According to r2SCAN+rVV10, Al1 C2 K1 N4 (I-42d) has a volume of 15.1 Å³ per atom.